Within GGA-PBEsol, the jump of one host Si atom into a neighboring Si vacancy in HfSi2 in Cmcm (2.58 Å jump with fractional vector -0.5, 0, -0.5, from the 4c Si site whose nearest neighbor is Si at 2.58 Å to an equivalent one) (remark: not checked against measurements) is found to have a migration energy Em of 0.68 eV.
Within GGA-PBEsol, the migration of a substitutional Ni impurity atom into a neighboring V_Ru in hexagonal Ru in P6₃/mmc (d = 2.64 Å, Δ(x, y, z) = (0.33, 0.67, 0.5) in fractional coordinates) (remark: not checked against measurements; not relaxed in its magnetic state) is found to have a migration energy Em of 1.77 eV.
The exchange of a host Si atom with a neighboring Si vacancy in cubic OsSi in Pm3̄m (d = 2.94 Å, Δ(x, y, z) = (1, 0, 0) in fractional coordinates) was studied in RPBE (remark: not checked against measurements), where its migration energy Em equals 1.87 eV.
The exchange of a host Si atom with a neighboring Si vacancy in hexagonal Ti₅Si₃ in P6₃/mcm (d = 3.02 Å, Δ(x, y, z) = (-0.22, 0, 0.5) in fractional coordinates) was studied in GGA-PBEsol (remark: not checked against measurements; not relaxed in its magnetic state), where its migration energy Em equals 2.19 eV.
Within GGA-PBEsol, the exchange of a host Si atom with a neighboring Si vacancy in orthorhombic ZrSi₂ in Cmcm (Si(4c) → Si(4c) jump between equivalent sites, d = 2.6 Å, fractional displacement (-0.5, 0, -0.5), site with nearest neighbor Si at 2.60 Å) (remark: not checked against measurements) is found to have a migration energy Em of 0.74 eV.
Within GGA-PBEsol, the jump of one solute Fe atom into a neighboring Ta vacancy in Ta in Im-3m (2.86 Å jump with fractional vector 0.5, 0.5, 0.5) (remark: not checked against measurements) is found to have a migration energy Em of 0.97 eV.
Within RPBE, the exchange of a host Zr atom with a neighboring Zr vacancy in cubic Al₃Zr in Pm3̄m (d = 4.09 Å, Δ(x, y, z) = (1, 0, 0) in fractional coordinates) (remark: not checked against measurements; may depend on the cell's size; another atom leaves its site on the way) is found to have a migration energy Em of 4.94 eV.
The migration of a substitutional Cr impurity atom into a neighboring V_Al in cubic Al in Fm3̄m (d = 2.83 Å, Δ(x, y, z) = (0, 0.5, 0.5) in fractional coordinates) was studied in RPBE (remark: not checked against measurements), where its migration energy Em equals 1.06 eV.
Within RPBE, the exchange of a host Ni atom with a neighboring Ni vacancy in trigonal Ni₂Al₃ in P3̄m1 (d = 4.15 Å, Δ(x, y, z) = (0.33, 0.67, 0.71) in fractional coordinates) (remark: not checked against measurements; the jump passes through an intermediate minimum) is found to have a migration energy Em of 2.24 eV.
Within RPBE, the jump of one host Si atom into a neighboring Si vacancy in Zr2Si in I4/mcm (2.65 Å jump with fractional vector 0, 0, -0.5) (remark: not checked against measurements) is found to have a migration energy Em of 1.52 eV.
Within GGA-PBEsol, the exchange of a host Al atom with a neighboring Al vacancy in trigonal Pd₂Al₃ in P3̄m1 (2.86 Å hop from the Al 2d site to a symmetry-equivalent site, Δr = (0.33, 0.67, -0.29) in fractional coordinates) (remark: not checked against measurements) is found to have a migration energy Em of 0.68 eV.
Within RPBE, the jump of one host Al atom into a neighboring Al vacancy in PtAl in P213 (3.02 Å jump with fractional vector -0.19, 0.31, 0.5) (remark: not checked against measurements) is found to have a migration energy Em of 0.96 eV.
The exchange of a host Al atom with a neighboring Al vacancy in cubic ScAl in Pm3̄m (d = 3.37 Å, Δ(x, y, z) = (1, 0, 0) in fractional coordinates) was studied in GGA-PBEsol (remark: not checked against measurements; may depend on the cell's size; the crystal distorts easily, so it may depend on the cell), where its migration energy Em equals 2.57 eV.
Within RPBE, the jump of one host Al atom into a neighboring Al vacancy in Cu3Al in Pmmn (4.19 Å jump with fractional vector -1, 0, 0, with the a axis shorter than b) (remark: not checked against measurements) is found to have a migration energy Em of 3.52 eV.
Within r²SCAN, the exchange of a host Pd atom with a neighboring Pd vacancy in orthorhombic PdSi in Pnma (d = 2.88 Å, Δ(x, y, z) = (-0.5, 0, 0.12) in fractional coordinates) (remark: not checked against measurements) is found to have a migration energy Em of 2.28 eV.
Within r²SCAN, the exchange of a host Ag atom with a neighboring Ag vacancy in cubic Ag in Fm3̄m (d = 2.9 Å, Δ(x, y, z) = (0, 0.5, 0.5) in fractional coordinates) (remark: not checked against measurements) is found to have a migration energy Em of 0.60 eV.
The exchange of a host Al atom with a neighboring Al vacancy in tetragonal Al₃Hf in I4/mmm (2.77 Å hop from the Al 4d site to a symmetry-equivalent site, Δr = (-0.5, -0.5, 0) in fractional coordinates, D022 phase) was studied in GGA-PBEsol (remark: not checked against measurements), where its migration energy Em equals 0.66 eV.
Within r²SCAN, the exchange of a host Rh atom with a neighboring Rh vacancy in orthorhombic Rh₂Si in Pnma (2.81 Å hop, Δr = (0.32, -0.5, 0.14) in fractional coordinates, from the Rh 4c site (NN Si, 2.39 Å) to a symmetry-equivalent site) (remark: not checked against measurements) is found to have a migration energy Em of 2.00 eV.
Within RPBE, the migration of a substitutional Mn impurity atom into a neighboring V_Mo in cubic Mo in Im3̄m (d = 2.73 Å, Δ(x, y, z) = (0.5, 0.5, 0.5) in fractional coordinates) (remark: not checked against measurements) is found to have a migration energy Em of 0.86 eV.
The exchange of a host Nb atom with a neighboring Nb vacancy in cubic Nb₃Al in Pm3̄n (d = 2.59 Å, Δ(x, y, z) = (0.5, 0, 0) in fractional coordinates) was studied in RPBE (remark: not checked against measurements; the lattice has imaginary phonons in one or more functionals), where its migration energy Em equals 0.31 eV.
Within GGA-PBEsol, the migration of a substitutional Si impurity atom into a neighboring V_W in cubic W in Im3̄m (d = 2.74 Å, Δ(x, y, z) = (0.5, 0.5, 0.5) in fractional coordinates) (remark: not checked against measurements) is found to have a migration energy Em of 0.30 eV.
Within GGA-PBEsol, the exchange of a host Al atom with a neighboring Al vacancy in cubic PtAl₂ in Fm3̄m (d = 2.95 Å, Δ(x, y, z) = (0, 0, 0.5) in fractional coordinates) (remark: not checked against measurements) is found to have a migration energy Em of 0.97 eV.
Within r²SCAN, the exchange of a host Rh atom with a neighboring Rh vacancy in cubic RhSi in P2₁3 (d = 2.89 Å, Δ(x, y, z) = (-0.19, -0.31, 0.5) in fractional coordinates) (remark: not checked against measurements) is found to have a migration energy Em of 2.80 eV.
The jump of one solute Rh atom into a neighboring Ir vacancy in Ir in Fm-3m (2.72 Å jump with fractional vector 0, 0.5, 0.5) was studied in r²SCAN (remark: not checked against measurements), where its migration energy Em equals 2.19 eV.